Cr3Ge5O16 [Imm2]; r2SCAN+U; volume: 9.4 Å³ per atom